First-principles data

| Compound | Space group | Case | Theory | Calculated band gap [eV] |
|---|---|---|---|---|
| Ba2Pt2In | C2/c | (010) surface, 12.4 Å film | HSE06 | 0.00 |
| Fe3As | P6_3/mmc | - | LDA+SOC | 0.00 |
| Mg6Ir2Ag(11-20) surface | P-3m1 | slab thickness = 4.5 Å | HSE06 | 0.00 |
| Sc2Ga3AlN6 | C2/m | - | PBEsol | 1.65 |
| Ti4NiGaN2(11-20) surface | P-6m2 | slab thickness = 4.4 Å | r2SCAN | 0.00 |
| LaYBi2(11-20) surface | R-3m | slab thickness = 6.8 Å | PBEsol | 0.00 |
| Mg2In7(0001) surface | P-31m | slab thickness = 14.4 Å | HSE06 | 0.00 |
| Mg6In2N(111) surface | Fm-3m | slab thickness = 10.2 Å | PBEsol | 0.00 |
| CoI3 | R-3 | - | HSE12s+SOC | 1.41 |
| Ti2V3Ir | R-3m | - | HSE06 | 0.00 |
| HfFeGe(001) surface | P4/nmm | slab thickness = 12.4 Å | r²SCAN-L | 0.00 |
| Al5AsSb4(100) surface | Imm2 | slab thickness = 8.6 Å | HSE06 | 1.41 |